DFT results

Within PET-OMAD-S (machine-learned potential), the Ge_{Sn} defect (site 1 of 3) in Zn₃Al₂Sn₃N₈ (space group Pm, no. 6) (substituted fraction x = 1/6) is found to have a substitution energy E_sub of -0.96 eV.
Within HSE06, the Sb_{Te} defect (next to 4 Hg) in ordered Cd₀.₂Hg₀.₈Se₀.₄Te₀.₆ (space group F222, no. 22) (substituted fraction x = 1/9) (remark: doubtful: it includes the strain energy of another functional's geometry) is found to have a substitution energy E_sub of 1.36 eV.
The Mn_{Ti} defect in Ti₃Sn (space group Pm3̄m, no. 221) (substituted fraction x = 1/24) was studied in PBEsol, where its substitution energy E_sub equals 0.77 eV.
Within PBEsol, the Mo_{Ti} defect (site 2 of 3) in Ti₃WAl₂C₂ (space group P3m1, no. 156) (substituted fraction x = 1/12) is found to have a substitution energy E_sub of 0.79 eV.
The Ge_{P} defect in NaInP (space group C2/m, no. 12) (substituted fraction x = 1/12) was studied in PET-MAD-S 1.6 (machine-learned potential), where its substitution energy E_sub equals 0.98 eV.
Within PBEsol, Ge substituting for P (site 1 of 2) in Ga3PAsSb (space group P3m1) (1 in 8) is found to have a substitution energy E_sub of 0.66 eV.
The In_{Pb} defect (9-fold site) in Sr₅Pb₃F (space group Fmmm, no. 69) (substituted fraction x = 1/12) was studied in HSE06, where its substitution energy E_sub equals 0.45 eV.
The Pt_{Ag} defect (site 3 of 5) in Ag₅In₃ (space group P3m1, no. 156) (substituted fraction x = 1/20) was studied in HSE06 (remark: doubtful), where its substitution energy E_sub equals 0.10 eV.
Within r2SCAN+SOC, the Cd_{Bi} defect in ZrPd₆Bi (space group P4/mmm, no. 123) (substituted fraction x = 1/4) (remark: doubtful: it includes the strain energy of another functional's geometry) is found to have a substitution energy E_sub of -1.28 eV.
Within HSE06, V substituting for Si in Sn6SiO8 (space group F-43m) (1 in 4) (remark: doubtful: a missing or small moment may come from starting with too little spin, or none) is found to have a substitution energy E_sub of 2.09 eV.
Within r²SCAN, the Al_{Mg} defect (next to 4 Ir and 10 Mg) in Mg₆Ir₂Ag (space group P3̄m1, no. 164) (substituted fraction x = 1/24) is found to have a substitution energy E_sub of -0.30 eV.
Sb substituting for Ge in Sr2Rh5Ge4 (space group Fmmm) (1 in 12) was studied in PBEsol, where its substitution energy E_sub equals 0.26 eV.
Li substituting for Na (site 1 of 2) in KNa2LaCl6 (space group R3) (1 in 6) was studied in r²SCAN, where its substitution energy E_sub equals 0.17 eV.
Within vdW-DF3-opt1, the Se_{Te} defect (site 1 of 3) in MgCd₅Te₆ (space group P4̄m2, no. 115) (substituted fraction x = 1/12) is found to have a substitution energy E_sub of -0.30 eV.
Within HSE06, B substituting for N in pyrite-type GeN2 (space group Pa-3) (1 in 16) (remark: doubtful: it includes the strain energy of another functional's geometry) is found to have a substitution energy E_sub of 2.48 eV.
The P_{Te} defect (site 3 of 4) in BiTe₂ (space group C2/m, no. 12) (substituted fraction x = 1/24) was studied in r2SCAN+D3(BJ)-ATM+SOC (remark: doubtful: it includes the strain energy of another functional's geometry), where its substitution energy E_sub equals 0.94 eV.
Within PBEsol+D3(BJ), the Cd_{Al} defect (site 2 of 2) in ordered In₀.₂₅Ga₀.₂₅Al₀.₅P (space group I4̄, no. 82) (substituted fraction x = 1/10) (remark: doubtful: it includes the strain energy of another functional's geometry) is found to have a substitution energy E_sub of 1.94 eV.
Within WC, the Se_{O} defect in Cu₆ZnO₈ (space group I4/mmm, no. 139) (substituted fraction x = 1/16) (remark: doubtful: it includes the strain energy of another functional's geometry) is found to have a substitution energy E_sub of 2.78 eV.
The Pb_{Ag} defect in RbAg₂PS₂Se₂ (space group C2, no. 5) (substituted fraction x = 1/8) was studied in r²SCAN, where its substitution energy E_sub equals 0.68 eV.
Within PET-MAD-S 1.6 (machine-learned potential), the Cs_{Ba} defect in BaHgSnS₄ (space group Ama2, no. 40) (substituted fraction x = 1/4) is found to have a substitution energy E_sub of 3.49 eV.
Within r²SCAN, Pt substituting for Ni (site 1 of 2) in Ni6CuGe (space group P-6m2) (1 in 18) (remark: doubtful: it includes the strain energy of another functional's geometry) is found to have a substitution energy E_sub of -0.15 eV.
Mo substituting for Bi (site 2 of 3) in Sc3Bi2Se (space group C2/m) (1 in 12) was studied in r2SCAN+SOC (remark: doubtful: it includes the strain energy of another functional's geometry), where its substitution energy E_sub equals 2.75 eV.
Within PET-OMat-S (machine-learned potential), Sn substituting for Te in Ga2S2Te (space group I41md) (1 in 6) is found to have a substitution energy E_sub of 1.58 eV.
The As_{S} defect (site 1 of 3) in ordered GeS₀.₅Se₀.₅ (space group P3m1, no. 156) (substituted fraction x = 1/12) was studied in PBEsol (remark: doubtful), where its substitution energy E_sub equals 0.76 eV.